DFT results

With optB88-vdW//rev-vdW-DF2, we obtain for the surface reaction CHC(O)O_ads → CO$_2$_ads + CH_ads over Ru(10$\bar{1}$1) (remark: the same calculation in rev-vdW-DF2 missed its lab check) an activation barrier relative to the adsorbed reactant of 0.69 eV.
Calculations on the reaction AlH(Cp)* → Al(Cp)* + H* on Al-terminated RuAl(100) with optB88-vdW//rev-vdW-DF2 (remark: the same calculation in rev-vdW-DF2 missed its lab check) yield an activation barrier relative to the adsorbed reactant of 0.55 eV.
Calculations on *W(C$_2$H$_5$)F → *W(C$_2$H$_5$) + *F over W(110) with rev-vdW-DF2 (remark: this method missed its lab check) yield an activation barrier relative to the adsorbed reactant of 1.08 eV.
With r2SCAN+rVV10//rev-vdW-DF2, we obtain for the reaction NH2* → NH* + H* on Si-terminated TiSi(210) (axes b < c < a) (remark: the same calculation in rev-vdW-DF2 missed its lab check) an activation barrier relative to the adsorbed reactant of 0.94 eV.
With rev-vdW-DF2, we obtain for *CCHCHCHC(C)O → *CCHCHCC(C)O + *H over Ir(211) (remark: this method missed its lab check) an activation barrier relative to the adsorbed reactant of 0.82 eV.
Calculations on the reaction TiCpCl3* → TiCl3* + (Cp)* on Al-terminated γ-TiAl(110) with rev-vdW-DF2 (remark: this method missed its lab check; DFT didn't follow the whole path; the saddle is mainly another motion than the bond's breaking) yield an activation barrier relative to the adsorbed reactant of 1.01 eV and a transition-state energy referenced to the vapour-phase reactant of 0.08 eV.
Calculations on SiFN(CH$_3$)$_2$* → SiN(CH$_3$)$_2$* + F* on C49 TiSi$_2$(021) (Si-terminated, a < c < b setting) with optB88-vdW//rev-vdW-DF2 (remark: the same calculation in rev-vdW-DF2 missed its lab check) yield an activation barrier relative to the adsorbed reactant of 0.83 eV.
Calculations on the reaction cyclo[CH2CH2CH2CH2CH2CH2CH2CH]* → cyclo[CH2CH2CH2CH2CH2CH2CHCH]* + H* on Al/Ir-terminated IrAl(110) with rev-vdW-DF2 (remark: this method missed its lab check) yield an activation barrier relative to the adsorbed reactant of 0.55 eV.
Calculations on the reaction cyclo[CH(O)CH2CHCHCHCH]* → cyclo[CH(O)CHCHCHCHCH]* + H* on Rh(111) with r2SCAN+rVV10//rev-vdW-DF2 (remark: the same calculation in rev-vdW-DF2 missed its lab check; the saddle is mainly another motion than the bond's breaking; the slab's lower magnetic state isn't used) yield an activation barrier relative to the adsorbed reactant of 0.44 eV.
Calculations on the reaction SiClOC(CH3)(CHC(CH3)(O))* → SiOC(CH3)(CHC(CH3)(O))* + Cl* on Ru/Si-terminated CsCl-type RuSi(110) with optB88-vdW//rev-vdW-DF2 (remark: the same calculation in rev-vdW-DF2 missed its lab check) yield an activation barrier relative to the adsorbed reactant of 0.96 eV.
With optB88-vdW//rev-vdW-DF2, we obtain for H$_2$(ads) → 2 H(ads) on Mo(110) covered with 1.7 (CH$_3$)$_3$CN nm⁻² (periodic surface cell of 1.75 square nanometres) (remark: the same calculation in rev-vdW-DF2 missed its lab check on clean surfaces' barriers) an activation barrier relative to the adsorbed reactant of 0.08 eV, an E$_{TS}$ − E(separately adsorbed products) of 1.19 eV and a transition-state energy referenced to the vapour-phase reactant of -0.26 eV.
Calculations on the elementary step Ir(CH$_2$CHCH$_2$)(CH$_2$CHCH)* → Ir(CH$_2$CHCH$_2$)* + CH$_2$CHCH* on Si-terminated IrSi(011) (b < a < c setting) with rev-vdW-DF2 (remark: this method missed its lab check; the barrier may be too low, as DFT didn't follow the whole path) yield an activation barrier relative to the adsorbed reactant of 0.34 eV.